Computed values

With r²SCAN with HSE06 band edges, we obtain for a F_O center in Ca3Al2Si3O12 (space group Ia-3d, cubic) a charge-state transition level (+/-) referenced to the VBM of 5.61 eV and a charge-state transition level (+/-) under the CBM of 1.46 eV.

With r²SCAN+rVV10 with HSE06 band edges, we obtain for S on P's site in zinc-blende InP (space group F-43m) (remark: further charges may be stable) a charge-state transition level (+/0) referenced to the VBM of 1.41 eV and a donor ionization energy (+/0) of 0.01 eV. In experiments on InP (F-43m), the defect level below the conduction band is 7 meV (for S, donor).